Relaxed structures from a DFT study of HI adsorbed on Ru(0001) precovered with 2.9 tmm per nm²

They can include metastable forms and reference structures, such as a clean host or a free molecule. Learned potentials proposed many of the starting structures, and made any amorphous part.

A slab (C12H19IRu64), relaxed in rev-vdW-DF2 with the first 32 atoms held:
96
Lattice="10.8425 0 0 -5.4212 9.3898 0 0 0 25" pbc="T T F"
Ru 0 1.565 6
Ru 2.711 1.565 6
Ru 5.421 1.565 6
Ru 8.132 1.565 6
Ru -1.355 3.912 6
Ru 1.355 3.912 6
Ru 4.066 3.912 6
Ru 6.777 3.912 6
Ru -2.711 6.26 6
Ru 0 6.26 6
Ru 2.711 6.26 6
Ru 5.421 6.26 6
Ru -4.066 8.607 6
Ru -1.355 8.607 6
Ru 1.355 8.607 6
Ru 4.066 8.607 6
Ru 1.355 0.783 8.138
Ru 4.066 0.783 8.138
Ru 6.777 0.783 8.138
Ru 9.487 0.783 8.138
Ru 0 3.13 8.138
Ru 2.711 3.13 8.138
Ru 5.421 3.13 8.138
Ru 8.132 3.13 8.138
Ru -1.355 5.477 8.138
Ru 1.355 5.477 8.138
Ru 4.066 5.477 8.138
Ru 6.777 5.477 8.138
Ru -2.711 7.825 8.138
Ru 0 7.825 8.138
Ru 2.711 7.825 8.138
Ru 5.421 7.825 8.138
Ru 0.018 6.27 10.248
Ru -0.001 1.573 10.263
Ru 2.716 1.568 10.258
Ru 5.42 1.569 10.259
Ru 8.139 1.565 10.256
Ru -1.349 3.893 10.251
Ru 1.354 3.907 10.279
Ru 4.072 3.906 10.262
Ru 6.784 3.905 10.276
Ru -2.716 6.269 10.256
Ru 2.723 6.265 10.279
Ru 5.424 6.264 10.284
Ru -4.063 8.602 10.279
Ru -1.351 8.609 10.274
Ru 1.364 8.605 10.278
Ru 4.072 8.612 10.258
Ru 1.345 0.797 12.301
Ru 6.786 0.796 12.298
Ru 6.757 5.45 12.324
Ru 1.391 5.473 12.306
Ru 4.067 5.471 12.308
Ru -1.344 5.555 12.314
Ru -2.728 7.834 12.309
Ru 0.022 7.836 12.304
Ru 4.059 0.742 12.358
Ru 9.486 0.807 12.376
Ru 2.694 3.124 12.364
Ru 5.427 3.115 12.367
Ru 0.001 3.193 12.374
Ru 8.121 3.185 12.353
Ru 2.706 7.826 12.38
Ru 5.426 7.822 12.378
C 8.129 4.2 14.309
C -0.18 4.053 14.407
C -1.403 4.867 14.397
C -1.333 6.302 14.415
C 9.486 0.603 14.532
C 4.019 0.744 14.524
C 4.034 2.19 14.509
C 2.792 2.936 14.517
C 5.295 2.905 14.515
H 7.284 4.892 14.533
C 5.305 7.808 14.548
C 4.05 8.537 14.525
C 2.785 7.827 14.553
H 0.701 4.623 14.749
H -2.234 6.852 14.724
H -0.397 6.763 14.757
H 3.096 0.286 14.905
H 4.923 0.266 14.922
H -0.436 1.036 14.945
H 6.14 2.315 14.893
H 1.925 2.38 14.895
H 8.012 3.284 14.912
H 2.833 6.804 14.946
H 5.24 6.785 14.938
H 8.585 1.067 14.954
H -0.259 3.111 14.972
H 2.864 3.942 14.951
H 5.251 3.906 14.964
H -4.691 8.358 14.976
H 1.943 8.396 14.965
H 7.687 4.855 16.671
I 7.08 5.806 17.854

A slab (C12H19IRu64), relaxed in rev-vdW-DF2 with the first 32 atoms held:
96
Lattice="10.8425 0 0 -5.4212 9.3898 0 0 0 25" pbc="T T F"
Ru 0 1.565 6
Ru 2.711 1.565 6
Ru 5.421 1.565 6
Ru 8.132 1.565 6
Ru -1.355 3.912 6
Ru 1.355 3.912 6
Ru 4.066 3.912 6
Ru 6.777 3.912 6
Ru -2.711 6.26 6
Ru 0 6.26 6
Ru 2.711 6.26 6
Ru 5.421 6.26 6
Ru -4.066 8.607 6
Ru -1.355 8.607 6
Ru 1.355 8.607 6
Ru 4.066 8.607 6
Ru 1.355 0.783 8.138
Ru 4.066 0.783 8.138
Ru 6.777 0.783 8.138
Ru 9.487 0.783 8.138
Ru 0 3.13 8.138
Ru 2.711 3.13 8.138
Ru 5.421 3.13 8.138
Ru 8.132 3.13 8.138
Ru -1.355 5.477 8.138
Ru 1.355 5.477 8.138
Ru 4.066 5.477 8.138
Ru 6.777 5.477 8.138
Ru -2.711 7.825 8.138
Ru 0 7.825 8.138
Ru 2.711 7.825 8.138
Ru 5.421 7.825 8.138
Ru 8.139 1.542 10.248
Ru 0.009 1.56 10.274
Ru 2.723 1.558 10.258
Ru 5.427 1.571 10.28
Ru -1.334 3.914 10.256
Ru 1.36 3.914 10.278
Ru 4.083 3.908 10.262
Ru 6.764 3.918 10.252
Ru -2.709 6.257 10.278
Ru 0.012 6.254 10.283
Ru 2.719 6.254 10.259
Ru 5.428 6.253 10.253
Ru -4.052 8.603 10.258
Ru -1.354 8.608 10.263
Ru 1.365 8.594 10.276
Ru 4.071 8.602 10.278
Ru 6.757 0.747 12.306
Ru 9.49 0.762 12.305
Ru 0.025 3.137 12.307
Ru 2.732 3.132 12.3
Ru 8.196 3.083 12.31
Ru -1.364 5.509 12.329
Ru 0.003 7.826 12.305
Ru 5.433 7.812 12.297
Ru 1.331 0.806 12.355
Ru 4.079 0.799 12.369
Ru 5.483 3.101 12.38
Ru 1.357 5.473 12.381
Ru 4.095 5.464 12.372
Ru 6.837 5.464 12.354
Ru -2.717 7.828 12.369
Ru 2.722 7.83 12.381
C 7.759 4.944 14.284
C 8.855 2.679 14.404
C 6.329 2.847 14.414
C 7.657 3.479 14.392
C 2.597 0.11 14.51
C 3.869 0.803 14.52
C 1.357 0.857 14.522
H -2.056 5.315 14.522
C 3.919 5.555 14.53
C 2.671 6.302 14.526
C -2.851 8.051 14.516
C 1.407 5.587 14.551
C 2.696 7.753 14.553
H 8.777 1.638 14.748
H -1.045 3.17 14.687
H 6.366 1.801 14.762
H 0.487 0.322 14.924
H 3.83 1.831 14.901
H 1.431 1.886 14.898
H 3.828 4.541 14.938
H 7.046 5.518 14.9
H 0.556 6.158 14.94
H -3.793 7.623 14.886
H 4.7 0.229 14.952
H 5.566 3.405 14.98
H 1.458 4.578 14.979
H 4.776 6.096 14.953
H -1.972 7.574 14.971
H 1.791 8.229 14.952
H 3.615 8.191 14.962
H -2.07 3.889 16.79
I -1.217 4.802 17.838

A slab (C12H19IRu64), relaxed in rev-vdW-DF2 with the first 32 atoms held:
96
Lattice="10.8425 0 0 -5.4212 9.3898 0 0 0 25" pbc="T T F"
Ru 0 1.565 6
Ru 2.711 1.565 6
Ru 5.421 1.565 6
Ru 8.132 1.565 6
Ru -1.355 3.912 6
Ru 1.355 3.912 6
Ru 4.066 3.912 6
Ru 6.777 3.912 6
Ru -2.711 6.26 6
Ru 0 6.26 6
Ru 2.711 6.26 6
Ru 5.421 6.26 6
Ru -4.066 8.607 6
Ru -1.355 8.607 6
Ru 1.355 8.607 6
Ru 4.066 8.607 6
Ru 1.355 0.783 8.138
Ru 4.066 0.783 8.138
Ru 6.777 0.783 8.138
Ru 9.487 0.783 8.138
Ru 0 3.13 8.138
Ru 2.711 3.13 8.138
Ru 5.421 3.13 8.138
Ru 8.132 3.13 8.138
Ru -1.355 5.477 8.138
Ru 1.355 5.477 8.138
Ru 4.066 5.477 8.138
Ru 6.777 5.477 8.138
Ru -2.711 7.825 8.138
Ru 0 7.825 8.138
Ru 2.711 7.825 8.138
Ru 5.421 7.825 8.138
Ru 0.019 6.27 10.248
Ru -0.001 1.573 10.264
Ru 2.716 1.568 10.258
Ru 5.419 1.569 10.259
Ru 8.139 1.565 10.253
Ru -1.349 3.893 10.252
Ru 1.353 3.907 10.279
Ru 4.071 3.906 10.262
Ru 6.783 3.906 10.277
Ru -2.716 6.269 10.257
Ru 2.724 6.265 10.278
Ru 5.424 6.263 10.284
Ru -4.064 8.602 10.279
Ru -1.351 8.609 10.274
Ru 1.363 8.606 10.277
Ru 4.072 8.611 10.258
Ru 1.344 0.797 12.301
Ru 6.786 0.796 12.298
Ru 6.76 5.446 12.33
Ru 1.392 5.476 12.304
Ru 4.066 5.471 12.307
Ru -1.342 5.555 12.315
Ru -2.729 7.836 12.308
Ru 0.022 7.837 12.303
Ru 4.057 0.742 12.357
Ru 9.485 0.807 12.376
Ru 2.692 3.124 12.364
Ru 5.425 3.112 12.368
Ru -0.002 3.193 12.378
Ru 8.118 3.185 12.351
Ru 2.705 7.826 12.379
Ru 5.426 7.821 12.378
C 8.1 4.223 14.286
C -0.212 4.029 14.421
C -1.421 4.865 14.396
C -1.324 6.3 14.418
C 9.49 0.599 14.532
C 4.004 0.743 14.524
C 4.026 2.189 14.509
C 2.788 2.94 14.518
C 5.291 2.896 14.515
H 7.269 4.932 14.527
C 5.3 7.799 14.549
C 4.047 8.533 14.525
C 2.779 7.827 14.553
H -2.22 6.873 14.697
H 0.674 4.58 14.776
H -0.383 6.749 14.764
H 3.078 0.289 14.902
H 4.905 0.261 14.924
H -0.429 1.026 14.942
H 6.134 2.3 14.889
H 1.918 2.39 14.897
H 7.958 3.322 14.905
H 2.865 3.947 14.95
H 2.823 6.804 14.946
H 5.232 6.775 14.935
H 8.593 1.068 14.955
H -0.32 3.087 14.98
H 5.259 3.897 14.967
H -4.695 8.347 14.979
H 1.939 8.4 14.964
H -2.322 5.71 16.766
I 7.298 5.857 17.838

A slab (C12H19IRu64), relaxed in rev-vdW-DF2 with the first 32 atoms held:
96
Lattice="10.8425 0 0 -5.4212 9.3898 0 0 0 25" pbc="T T F"
Ru 0 1.565 6
Ru 2.711 1.565 6
Ru 5.421 1.565 6
Ru 8.132 1.565 6
Ru -1.355 3.912 6
Ru 1.355 3.912 6
Ru 4.066 3.912 6
Ru 6.777 3.912 6
Ru -2.711 6.26 6
Ru 0 6.26 6
Ru 2.711 6.26 6
Ru 5.421 6.26 6
Ru -4.066 8.607 6
Ru -1.355 8.607 6
Ru 1.355 8.607 6
Ru 4.066 8.607 6
Ru 1.355 0.783 8.138
Ru 4.066 0.783 8.138
Ru 6.777 0.783 8.138
Ru 9.487 0.783 8.138
Ru 0 3.13 8.138
Ru 2.711 3.13 8.138
Ru 5.421 3.13 8.138
Ru 8.132 3.13 8.138
Ru -1.355 5.477 8.138
Ru 1.355 5.477 8.138
Ru 4.066 5.477 8.138
Ru 6.777 5.477 8.138
Ru -2.711 7.825 8.138
Ru 0 7.825 8.138
Ru 2.711 7.825 8.138
Ru 5.421 7.825 8.138
Ru 2.716 1.535 10.246
Ru 1.337 3.923 10.249
Ru 4.095 3.922 10.246
Ru 0.001 1.561 10.278
Ru 5.43 1.56 10.277
Ru 8.139 1.558 10.261
Ru -1.349 3.911 10.275
Ru 6.782 3.912 10.279
Ru -2.705 6.257 10.264
Ru 0.005 6.255 10.275
Ru 2.714 6.26 10.278
Ru 5.43 6.258 10.279
Ru -4.06 8.6 10.28
Ru -1.352 8.603 10.28
Ru 1.365 8.604 10.261
Ru 4.066 8.607 10.262
Ru 2.721 3.124 12.249
Ru 1.331 0.789 12.33
Ru 4.087 0.787 12.328
Ru 0.009 3.096 12.339
Ru 5.428 3.109 12.328
Ru 8.135 3.128 12.306
Ru 1.389 5.487 12.339
Ru 4.048 5.495 12.33
Ru 0.003 7.823 12.306
Ru 5.423 7.824 12.308
Ru 6.767 0.788 12.363
Ru 9.497 0.788 12.369
Ru -1.339 5.468 12.378
Ru 6.769 5.469 12.382
Ru -2.707 7.834 12.385
Ru 2.711 7.814 12.368
C 1.397 2.426 14.233
C 3.919 2.432 14.228
C 2.663 4.619 14.233
C 2.659 3.159 14.347
C 8.112 0.012 14.518
C 6.857 0.737 14.526
C 9.367 0.737 14.527
C 6.868 5.53 14.549
C -2.717 6.258 14.526
C 2.691 7.953 14.527
H 1.424 1.384 14.611
H 3.903 1.387 14.597
H 0.506 2.953 14.63
H 4.816 2.969 14.597
H 1.76 5.127 14.629
H 3.578 5.116 14.613
C -1.457 5.53 14.553
C -2.713 7.71 14.554
H 6.003 0.176 14.928
H 10.218 0.177 14.937
H 6.915 1.756 14.929
H 9.305 1.756 14.929
H -1.516 4.502 14.935
H 1.777 7.496 14.928
H 3.601 7.495 14.937
H 6.933 4.515 14.961
H -0.6 6.088 14.951
H 6.022 6.091 14.963
H -3.624 8.163 14.966
H -1.801 8.159 14.967
H -1.947 5.593 16.881
I -2.469 5.567 18.431

A slab (C12H19IRu64), relaxed in rev-vdW-DF2 with the first 32 atoms held:
96
Lattice="10.8425 0 0 -5.4212 9.3898 0 0 0 25" pbc="T T F"
Ru 0 1.565 6
Ru 2.711 1.565 6
Ru 5.421 1.565 6
Ru 8.132 1.565 6
Ru -1.355 3.912 6
Ru 1.355 3.912 6
Ru 4.066 3.912 6
Ru 6.777 3.912 6
Ru -2.711 6.26 6
Ru 0 6.26 6
Ru 2.711 6.26 6
Ru 5.421 6.26 6
Ru -4.066 8.607 6
Ru -1.355 8.607 6
Ru 1.355 8.607 6
Ru 4.066 8.607 6
Ru 1.355 0.783 8.138
Ru 4.066 0.783 8.138
Ru 6.777 0.783 8.138
Ru 9.487 0.783 8.138
Ru 0 3.13 8.138
Ru 2.711 3.13 8.138
Ru 5.421 3.13 8.138
Ru 8.132 3.13 8.138
Ru -1.355 5.477 8.138
Ru 1.355 5.477 8.138
Ru 4.066 5.477 8.138
Ru 6.777 5.477 8.138
Ru -2.711 7.825 8.138
Ru 0 7.825 8.138
Ru 2.711 7.825 8.138
Ru 5.421 7.825 8.138
Ru 8.138 1.534 10.246
Ru -1.326 3.923 10.245
Ru 6.757 3.924 10.248
Ru 0.01 1.559 10.277
Ru 2.718 1.558 10.261
Ru 5.423 1.561 10.278
Ru 1.362 3.912 10.279
Ru 4.073 3.911 10.276
Ru -2.706 6.261 10.278
Ru 0.01 6.258 10.28
Ru 2.716 6.257 10.264
Ru 5.426 6.255 10.275
Ru -4.056 8.604 10.261
Ru -1.355 8.607 10.263
Ru 1.362 8.6 10.28
Ru 4.069 8.603 10.279
Ru 8.142 3.124 12.246
Ru 6.753 0.79 12.33
Ru 9.508 0.788 12.328
Ru 0.008 3.109 12.328
Ru 2.714 3.128 12.307
Ru 5.432 3.095 12.34
Ru -1.372 5.495 12.329
Ru 6.81 5.485 12.338
Ru 0.002 7.823 12.308
Ru 5.424 7.823 12.306
Ru 1.346 0.787 12.364
Ru 4.077 0.787 12.369
Ru 1.351 5.47 12.385
Ru 4.083 5.468 12.38
Ru -2.709 7.813 12.369
Ru 2.716 7.834 12.385
C 6.816 2.423 14.242
C 9.343 2.425 14.211
C 8.085 4.618 14.22
C 8.082 3.155 14.342
C 2.69 0.008 14.52
C 1.436 0.733 14.528
C 3.946 0.732 14.527
C 2.715 6.261 14.533
C -2.731 7.948 14.528
H 6.844 1.383 14.623
H 9.33 1.382 14.589
H -0.599 2.961 14.575
H 5.928 2.953 14.642
H -1.838 5.116 14.591
H 7.188 5.128 14.626
C 1.457 5.535 14.553
C 3.973 5.533 14.55
C 2.717 7.714 14.554
H 0.581 0.172 14.929
H 4.798 0.172 14.936
H 1.493 1.753 14.931
H 3.885 1.752 14.928
H -3.646 7.491 14.927
H -1.822 7.489 14.939
H 1.519 4.52 14.965
H 3.908 4.517 14.96
H 0.609 6.095 14.965
H 4.822 6.094 14.961
H 1.807 8.168 14.965
H 3.63 8.166 14.963
H -2.005 3.61 16.731
I -0.921 4.148 17.826
